Relaxed structures from a DFT study of interstitial H at the (011) twin boundary in monoclinic HfO2

They can include metastable forms and reference structures, such as a clean host or a free molecule. Learned potentials proposed many of the starting structures, and made any amorphous part.

A periodic cell (HHf108O216, charge +1), relaxed in r2SCAN:
325
Lattice="9.3556 -7.3571 0 5.9847 7.3571 0 -0.0218 0.1695 32.8333" pbc="T T T"
O 9.623 -6.763 0.247
O 10.493 0.593 0.24
O 5.386 0.595 0.25
O 5.943 -1.965 1.117
O 11.055 -1.972 1.125
O 6.805 5.387 1.138
Hf 8.998 -5.016 1.449
O 8.322 -2.905 1.448
O 3.007 0.932 1.422
O 8.126 0.948 1.433
O 13.234 0.944 1.419
Hf 4.766 2.335 1.449
Hf 9.88 2.348 1.45
O 4.074 4.449 1.458
O 9.188 4.454 1.451
Hf 4.313 -0.878 1.646
Hf 14.523 -0.885 1.637
Hf 9.431 -0.869 1.652
O 10.719 -4.442 2.322
O 6.489 2.92 2.314
O 11.604 2.931 2.32
O 9.514 -6.764 2.71
O 5.289 0.618 2.716
O 10.407 0.628 2.699
Hf 6.782 -2.795 2.957
Hf 11.88 -2.805 2.961
Hf 7.638 4.553 2.97
O 2.695 -0.877 3.208
O 7.817 -0.861 3.204
O 12.924 -0.861 3.201
Hf 2.023 1.145 3.331
Hf 7.159 1.173 3.349
Hf 12.272 1.177 3.337
O 7.906 -4.647 3.364
O 3.641 2.684 3.351
O 8.776 2.717 3.373
O 5 -1.918 3.467
O 10.118 -1.906 3.481
O 5.856 5.397 3.531
O 10.339 -5.433 4.919
O 11.219 1.938 4.921
O 6.099 2.01 4.928
O 7.414 -2.726 4.994
O 12.587 -2.748 4.995
Hf 3.926 -1.243 5.039
Hf 14.108 -1.178 5.035
O 8.277 4.628 5.016
Hf 9.006 -1.228 5.056
O 3.227 0.798 5.147
O 13.46 0.805 5.144
O 8.33 0.811 5.155
Hf 8.548 -4.588 5.413
Hf 4.241 2.66 5.375
Hf 9.43 2.749 5.415
O 5.655 -0.632 5.948
O 4.579 -2.995 6.04
O 9.699 -3.002 6.027
O 10.768 -0.651 5.963
O 6.52 6.682 5.984
O 5.405 4.34 6.23
Hf 1.64 0.928 6.676
Hf 6.775 0.94 6.678
Hf 11.891 0.929 6.671
O 6.987 -4.487 6.912
Hf 6.357 -2.441 6.932
Hf 11.448 -2.447 6.927
O 2.735 2.859 6.909
O 7.875 2.878 6.934
O 7.92 -0.958 7.039
O 13.057 -0.98 7.03
Hf 7.378 4.937 6.969
O 2.844 -0.94 7.05
H 5.011 4.591 7.086
O 9.248 -5.548 7.22
O 4.994 1.787 7.221
O 10.132 1.801 7.222
O 5.227 -1.794 8.507
O 10.337 -1.804 8.503
O 6.074 5.508 8.473
O 2.311 0.963 8.695
O 7.429 0.968 8.689
O 12.545 0.961 8.686
Hf 8.123 -4.899 8.809
O 7.491 -2.859 8.814
O 12.619 -2.867 8.795
Hf 3.873 2.437 8.818
Hf 9.009 2.443 8.816
O 8.386 4.515 8.822
Hf 3.482 -0.902 9.097
Hf 8.568 -0.919 9.069
Hf 13.681 -0.902 9.084
O 9.893 -4.349 9.692
O 5.647 3.007 9.695
O 10.769 3.009 9.697
O 8.844 -6.707 9.75
O 4.596 0.661 9.78
O 9.709 0.653 9.759
Hf 5.931 -2.752 10.32
Hf 11.038 -2.753 10.314
Hf 6.793 4.602 10.319
O 1.886 -0.797 10.579
O 7.006 -0.792 10.579
O 12.118 -0.796 10.575
O 7.067 -4.628 10.734
Hf 1.221 1.243 10.685
Hf 6.343 1.248 10.688
Hf 11.447 1.244 10.687
O 2.82 2.734 10.735
O 7.938 2.739 10.731
O 4.143 -1.92 10.821
O 9.252 -1.926 10.811
O 5.013 5.444 10.81
O 9.468 -5.453 12.258
O 5.232 1.91 12.262
O 10.342 1.909 12.259
O 6.564 -2.707 12.364
O 11.677 -2.706 12.361
Hf 3.057 -1.166 12.393
Hf 8.177 -1.165 12.388
Hf 13.286 -1.166 12.392
O 7.431 4.649 12.364
O 2.414 0.867 12.534
O 7.532 0.87 12.533
O 12.64 0.866 12.533
Hf 7.698 -4.56 12.777
Hf 3.456 2.796 12.777
Hf 8.569 2.799 12.779
O 4.925 -0.619 13.047
O 10.043 -0.62 13.041
O 5.797 6.736 13.046
O 8.849 -2.926 13.411
O 4.606 4.43 13.41
O 9.718 4.431 13.414
Hf 0.794 0.874 14.088
Hf 5.909 0.874 14.087
Hf 11.023 0.874 14.088
O 6.149 -4.452 14.283
O 11.263 -4.451 14.283
Hf 5.457 -2.343 14.278
Hf 10.571 -2.344 14.278
O 2.093 -0.945 14.311
O 7.209 -0.944 14.307
O 12.323 -0.945 14.31
O 7.021 2.906 14.286
Hf 6.326 5.013 14.282
O 8.528 -5.387 14.619
O 4.285 1.969 14.62
O 9.399 1.969 14.62
O 4.837 -0.603 15.508
O 9.95 -0.603 15.503
O 5.708 6.757 15.507
Hf 7.397 -4.615 16.061
O 6.61 -2.69 16.074
O 11.724 -2.691 16.076
Hf 2.963 -1.048 16.141
Hf 8.076 -1.048 16.139
Hf 13.19 -1.047 16.141
Hf 3.154 2.741 16.061
Hf 8.269 2.742 16.062
O 7.482 4.667 16.077
O 7.063 0.95 16.153
O 1.948 0.95 16.152
O 12.175 0.95 16.152
O 3.998 -2.908 16.27
O 9.111 -2.908 16.269
O 4.872 4.45 16.265
O 8.539 -5.419 17.533
O 4.297 1.938 17.533
O 9.41 1.938 17.534
Hf 5.37 -2.548 17.816
Hf 10.483 -2.548 17.816
Hf 6.242 4.809 17.817
O 6.141 -4.516 17.948
O 11.254 -4.517 17.948
O 1.785 -1.032 17.896
O 6.899 -1.033 17.895
O 12.012 -1.033 17.896
O 7.013 2.841 17.948
Hf 0.81 0.867 18.053
Hf 5.923 0.867 18.053
Hf 11.037 0.867 18.054
O 4.403 -0.718 18.253
O 9.516 -0.719 18.252
O 14.629 -0.719 18.253
O 8.903 -3.099 19.037
O 4.66 4.258 19.035
O 9.775 4.258 19.037
Hf 7.688 -4.669 19.405
Hf 3.446 2.688 19.404
Hf 8.56 2.688 19.405
O 2.336 0.796 19.611
O 7.449 0.796 19.611
O 12.563 0.796 19.611
Hf 2.962 -1.256 19.715
Hf 8.076 -1.256 19.715
Hf 13.189 -1.256 19.715
O 6.52 -2.701 19.819
O 11.633 -2.701 19.819
O 7.39 4.656 19.819
O 9.317 -5.839 19.914
O 5.075 1.519 19.913
O 10.188 1.518 19.914
O 4.261 -1.6 21.24
O 9.374 -1.6 21.239
O 5.132 5.756 21.239
O 7.014 -4.668 21.417
O 2.772 2.689 21.417
O 7.885 2.689 21.417
Hf 1.2 1.233 21.504
Hf 6.313 1.233 21.504
Hf 11.426 1.233 21.504
O 1.876 -0.782 21.608
O 6.989 -0.782 21.608
O 12.103 -0.782 21.608
Hf 5.875 -2.74 21.826
Hf 10.988 -2.74 21.826
Hf 6.746 4.617 21.826
O 9.746 -4.29 22.225
O 5.504 3.068 22.226
O 10.617 3.068 22.226
O 8.915 -6.663 22.629
O 4.673 0.694 22.629
O 9.787 0.694 22.629
Hf 3.442 -0.853 23.066
Hf 8.556 -0.853 23.066
Hf 13.669 -0.853 23.066
O 7.447 -2.812 23.287
O 12.56 -2.812 23.287
O 8.318 4.545 23.287
Hf 8.114 -4.839 23.37
Hf 3.872 2.518 23.37
Hf 8.985 2.518 23.37
O 2.31 1.06 23.482
O 7.423 1.06 23.481
O 12.537 1.06 23.482
O 5.079 -1.958 23.649
O 10.192 -1.958 23.649
O 5.95 5.399 23.65
O 9.36 -5.231 24.927
O 5.118 2.126 24.927
O 10.231 2.126 24.927
O 2.775 -0.893 25.096
O 7.888 -0.893 25.096
O 13.002 -0.893 25.096
Hf 6.325 -2.35 25.2
Hf 11.439 -2.35 25.2
Hf 7.197 5.007 25.2
O 6.992 -4.377 25.289
O 2.75 2.98 25.289
O 7.863 2.98 25.289
Hf 1.642 1.022 25.506
Hf 6.756 1.022 25.506
Hf 11.869 1.022 25.506
O 5.525 -0.526 25.947
O 10.639 -0.525 25.947
O 6.396 6.832 25.947
O 4.695 -2.899 26.351
O 9.809 -2.899 26.352
O 5.567 4.458 26.352
Hf 8.566 -4.448 26.745
Hf 4.323 2.909 26.745
Hf 9.436 2.909 26.745
O 3.207 0.951 26.968
O 8.321 0.951 26.968
O 13.434 0.951 26.968
Hf 3.884 -1.065 27.065
Hf 8.998 -1.064 27.066
Hf 14.111 -1.064 27.065
O 7.426 -2.522 27.159
O 12.54 -2.522 27.159
O 8.297 4.834 27.16
O 10.177 -5.59 27.339
O 5.935 1.768 27.338
O 11.048 1.768 27.338
O 5.122 -1.348 28.661
O 10.237 -1.346 28.662
O 5.994 6.01 28.663
O 7.92 -4.489 28.758
O 3.678 2.869 28.756
O 8.791 2.869 28.757
Hf 2.123 1.424 28.856
Hf 7.235 1.424 28.857
Hf 12.349 1.424 28.856
O 2.746 -0.629 28.963
O 7.86 -0.627 28.964
O 12.973 -0.629 28.963
Hf 6.751 -2.519 29.165
Hf 11.865 -2.519 29.165
Hf 7.623 4.838 29.166
O 5.538 -4.09 29.542
O 10.651 -4.09 29.54
O 6.408 3.268 29.541
O 0.689 0.887 30.335
O 5.8 0.887 30.334
O 10.915 0.889 30.334
Hf 4.274 -0.701 30.516
Hf 9.389 -0.698 30.517
Hf 14.502 -0.701 30.516
O 8.3 -2.668 30.623
O 4.055 4.687 30.626
O 9.167 4.687 30.626
Hf 9.065 -4.639 30.749
O 3.303 1.199 30.676
O 8.416 1.201 30.678
O 13.53 1.195 30.677
Hf 4.824 2.717 30.752
Hf 9.935 2.72 30.751
O 5.898 -1.773 31.041
O 11.013 -1.77 31.044
O 6.768 5.586 31.047
O 10.429 -4.285 32.31
O 6.185 3.071 32.313
O 11.296 3.069 32.315
O 3.134 -0.783 32.418
O 8.248 -0.777 32.421
O 13.367 -0.786 32.429
Hf 2.114 1.215 32.425
Hf 7.234 1.218 32.432
Hf 12.338 1.219 32.422
O 7.82 -4.496 32.489
Hf 7.049 -2.565 32.507
Hf 12.155 -2.575 32.509
O 3.579 2.857 32.495
O 8.691 2.861 32.494
Hf 7.912 4.788 32.515

A periodic cell (HHf108O216, charge +1), relaxed in r2SCAN:
325
Lattice="9.3556 -7.3571 0 5.9847 7.3571 0 -0.0218 0.1695 32.8333" pbc="T T T"
O 9.629 -6.756 0.231
O 5.387 0.604 0.235
O 10.5 0.603 0.23
O 5.937 -1.969 1.118
O 11.051 -1.968 1.118
O 6.809 5.388 1.119
O 3.014 0.945 1.428
O 8.128 0.944 1.43
O 13.243 0.945 1.427
Hf 9.011 -5.013 1.456
O 8.315 -2.906 1.452
Hf 4.765 2.345 1.46
Hf 9.879 2.343 1.46
O 4.074 4.452 1.455
O 9.187 4.452 1.454
Hf 4.314 -0.873 1.65
Hf 9.427 -0.874 1.65
Hf 14.542 -0.873 1.65
O 10.731 -4.43 2.328
O 6.487 2.927 2.327
O 11.604 2.926 2.323
O 9.54 -6.736 2.692
O 5.293 0.62 2.697
O 10.412 0.619 2.692
Hf 6.768 -2.799 2.959
Hf 11.881 -2.796 2.961
Hf 7.639 4.56 2.961
O 2.696 -0.866 3.205
O 7.805 -0.87 3.205
O 12.922 -0.867 3.204
Hf 2.05 1.166 3.346
Hf 12.279 1.166 3.345
O 7.906 -4.648 3.374
Hf 7.159 1.165 3.35
O 3.66 2.707 3.376
O 8.773 2.707 3.374
O 4.995 -1.909 3.478
O 10.104 -1.91 3.476
O 5.868 5.453 3.479
O 10.324 -5.443 4.928
O 6.084 1.926 4.926
O 11.194 1.921 4.917
O 7.398 -2.739 5.006
O 12.517 -2.734 5.003
Hf 8.993 -1.247 5.049
O 8.27 4.628 5.004
Hf 3.89 -1.244 5.051
Hf 14.116 -1.242 5.052
O 3.219 0.796 5.163
O 8.331 0.792 5.158
O 13.45 0.798 5.158
Hf 8.544 -4.601 5.419
Hf 4.298 2.754 5.423
Hf 9.405 2.752 5.418
O 4.567 -3.009 6.041
O 9.689 -3.007 6.043
O 5.628 -0.652 5.979
O 10.741 -0.66 5.957
O 5.443 4.349 6.046
O 6.493 6.707 5.987
Hf 11.854 0.902 6.641
Hf 1.655 0.902 6.654
Hf 6.768 0.919 6.669
O 6.95 -4.515 6.915
Hf 6.328 -2.443 6.922
Hf 11.463 -2.436 6.92
O 2.717 2.868 6.943
O 7.845 2.86 6.924
Hf 7.214 4.899 6.928
O 7.907 -0.968 7.049
O 13.025 -0.962 7.043
O 2.791 -0.961 7.052
O 4.999 1.804 7.234
O 10.109 1.794 7.231
O 9.262 -5.508 7.265
O 5.205 -1.8 8.516
O 10.343 -1.786 8.517
O 6.088 5.548 8.518
H 10.325 -4.593 8.652
O 12.492 0.94 8.688
O 2.279 0.98 8.708
O 7.416 0.959 8.699
Hf 7.959 -4.937 8.768
O 7.461 -2.878 8.804
O 12.602 -2.859 8.829
Hf 3.888 2.448 8.81
Hf 8.98 2.442 8.806
O 8.349 4.488 8.825
Hf 3.445 -0.928 9.066
Hf 8.561 -0.939 9.059
Hf 13.696 -0.928 9.062
O 9.932 -4.34 9.507
O 5.637 3.003 9.711
O 10.758 2.995 9.697
O 8.817 -6.681 9.754
O 9.681 0.633 9.79
O 4.568 0.652 9.775
Hf 5.906 -2.749 10.322
Hf 6.788 4.589 10.324
Hf 11.096 -2.66 10.363
O 1.876 -0.805 10.594
O 7.006 -0.811 10.583
O 12.11 -0.797 10.591
O 7.06 -4.628 10.722
Hf 1.228 1.179 10.703
Hf 6.33 1.229 10.682
Hf 11.411 1.243 10.698
O 2.749 2.749 10.743
O 7.922 2.726 10.744
O 9.237 -2.01 10.809
O 4.117 -1.937 10.816
O 4.997 5.434 10.819
O 9.48 -5.397 12.206
O 5.218 1.906 12.257
O 10.336 1.918 12.271
O 6.561 -2.717 12.365
O 11.695 -2.684 12.386
Hf 3.064 -1.177 12.401
Hf 8.178 -1.173 12.389
Hf 13.313 -1.145 12.407
O 7.43 4.647 12.374
O 2.412 0.861 12.537
O 7.52 0.861 12.534
O 12.641 0.877 12.53
Hf 7.698 -4.553 12.768
Hf 3.456 2.805 12.776
Hf 8.555 2.795 12.781
O 4.929 -0.628 13.039
O 10.047 -0.618 13.022
O 5.823 6.764 13.028
O 8.847 -2.92 13.424
O 4.617 4.442 13.415
O 9.717 4.426 13.418
Hf 0.813 0.885 14.101
Hf 5.905 0.87 14.085
Hf 11.023 0.878 14.092
O 6.148 -4.454 14.287
O 11.262 -4.449 14.279
Hf 5.456 -2.348 14.288
Hf 10.57 -2.335 14.289
O 2.102 -0.944 14.319
O 7.21 -0.948 14.305
O 12.329 -0.932 14.316
O 7.014 2.905 14.29
Hf 6.338 5.016 14.289
O 8.531 -5.386 14.6
O 4.281 1.972 14.613
O 9.394 1.965 14.62
O 4.843 -0.592 15.498
O 9.951 -0.595 15.488
O 5.713 6.763 15.491
Hf 7.402 -4.619 16.056
O 6.624 -2.692 16.078
O 11.736 -2.687 16.076
Hf 2.976 -1.049 16.149
Hf 8.08 -1.049 16.139
Hf 13.201 -1.046 16.146
O 1.947 0.956 16.142
Hf 3.16 2.744 16.062
Hf 8.265 2.734 16.064
O 7.495 4.665 16.082
O 7.066 0.947 16.151
O 12.181 0.952 16.153
O 4.019 -2.899 16.256
O 9.13 -2.902 16.258
O 4.886 4.455 16.262
O 8.546 -5.416 17.524
O 4.301 1.94 17.527
O 9.417 1.943 17.53
Hf 5.38 -2.55 17.82
Hf 10.49 -2.547 17.819
Hf 6.25 4.809 17.822
O 6.147 -4.517 17.945
O 11.26 -4.517 17.945
O 1.785 -1.026 17.894
O 6.899 -1.031 17.893
O 12.012 -1.029 17.895
O 7.014 2.837 17.948
Hf 0.813 0.871 18.055
Hf 5.926 0.867 18.054
Hf 11.041 0.87 18.055
O 4.4 -0.719 18.238
O 9.515 -0.717 18.238
O 14.627 -0.718 18.237
O 8.906 -3.098 19.03
O 4.664 4.259 19.032
O 9.776 4.26 19.029
Hf 7.692 -4.668 19.404
Hf 3.45 2.689 19.406
Hf 8.563 2.688 19.406
O 2.341 0.798 19.608
O 7.454 0.797 19.607
O 12.568 0.798 19.608
Hf 2.966 -1.254 19.715
Hf 8.079 -1.254 19.714
Hf 13.192 -1.254 19.715
O 6.523 -2.7 19.814
O 11.636 -2.7 19.814
O 7.394 4.658 19.813
O 9.321 -5.841 19.908
O 5.078 1.516 19.909
O 10.192 1.517 19.91
O 4.266 -1.599 21.233
O 9.38 -1.598 21.233
O 5.138 5.759 21.232
O 7.017 -4.665 21.411
O 2.775 2.692 21.412
O 7.888 2.692 21.412
Hf 1.204 1.234 21.506
Hf 6.317 1.234 21.505
Hf 11.431 1.234 21.506
O 1.88 -0.782 21.603
O 6.994 -0.782 21.603
O 12.107 -0.782 21.603
Hf 5.878 -2.739 21.826
Hf 10.991 -2.739 21.826
Hf 6.749 4.618 21.826
O 9.748 -4.288 22.219
O 5.506 3.069 22.219
O 10.62 3.069 22.22
O 8.918 -6.662 22.624
O 4.676 0.695 22.624
O 9.789 0.695 22.624
Hf 3.445 -0.853 23.065
Hf 8.559 -0.852 23.065
Hf 13.672 -0.852 23.065
O 7.451 -2.811 23.282
O 12.565 -2.81 23.282
O 8.322 4.546 23.282
Hf 8.118 -4.837 23.371
Hf 3.876 2.52 23.371
Hf 8.989 2.52 23.371
O 2.312 1.062 23.475
O 7.426 1.062 23.475
O 12.54 1.062 23.475
O 5.084 -1.956 23.644
O 10.197 -1.957 23.644
O 5.955 5.401 23.644
O 9.364 -5.23 24.921
O 5.122 2.128 24.921
O 10.235 2.127 24.921
O 2.778 -0.89 25.089
O 7.891 -0.89 25.089
O 13.005 -0.89 25.089
Hf 6.329 -2.349 25.201
Hf 11.443 -2.349 25.201
Hf 7.2 5.008 25.201
O 6.997 -4.376 25.284
O 2.755 2.982 25.283
O 7.868 2.982 25.284
Hf 1.645 1.023 25.505
Hf 6.759 1.022 25.505
Hf 11.872 1.023 25.505
O 5.528 -0.524 25.942
O 10.641 -0.524 25.942
O 6.399 6.833 25.942
O 4.697 -2.898 26.345
O 9.811 -2.898 26.345
O 5.569 4.459 26.345
Hf 8.569 -4.447 26.744
Hf 4.327 2.91 26.745
Hf 9.44 2.91 26.745
O 3.212 0.952 26.963
O 8.325 0.952 26.963
O 13.439 0.952 26.963
Hf 3.888 -1.063 27.066
Hf 9.002 -1.063 27.067
Hf 14.115 -1.063 27.067
O 7.429 -2.52 27.154
O 12.542 -2.52 27.154
O 8.3 4.838 27.154
O 10.182 -5.587 27.331
O 5.94 1.77 27.331
O 11.054 1.77 27.331
O 5.126 -1.348 28.657
O 10.239 -1.349 28.657
O 5.997 6.009 28.657
O 7.924 -4.486 28.752
O 3.682 2.871 28.752
O 8.795 2.871 28.752
Hf 2.126 1.426 28.855
Hf 7.239 1.426 28.856
Hf 12.352 1.426 28.855
O 2.752 -0.626 28.96
O 7.865 -0.626 28.96
O 12.979 -0.626 28.959
Hf 6.755 -2.518 29.166
Hf 11.868 -2.518 29.166
Hf 7.626 4.838 29.166
O 5.54 -4.088 29.533
O 10.654 -4.088 29.535
O 6.411 3.269 29.533
O 0.684 0.888 30.317
O 5.798 0.888 30.318
O 10.911 0.888 30.316
Hf 4.278 -0.697 30.517
Hf 9.391 -0.697 30.518
Hf 14.505 -0.697 30.517
O 8.302 -2.671 30.622
O 4.06 4.686 30.622
O 9.173 4.686 30.622
O 3.303 1.203 30.675
O 8.415 1.203 30.675
O 13.529 1.202 30.675
Hf 9.073 -4.639 30.754
Hf 4.831 2.718 30.754
Hf 9.945 2.718 30.754
O 5.904 -1.768 31.037
O 11.017 -1.768 31.038
O 6.776 5.589 31.038
O 10.444 -4.281 32.304
O 6.204 3.078 32.301
O 11.318 3.078 32.3
O 3.14 -0.78 32.418
O 8.252 -0.78 32.418
O 13.366 -0.78 32.418
Hf 2.125 1.218 32.43
Hf 7.239 1.218 32.433
Hf 12.352 1.218 32.431
O 7.834 -4.497 32.494
Hf 7.046 -2.573 32.508
Hf 12.161 -2.571 32.509
O 3.592 2.861 32.496
O 8.706 2.86 32.497
Hf 7.918 4.785 32.509
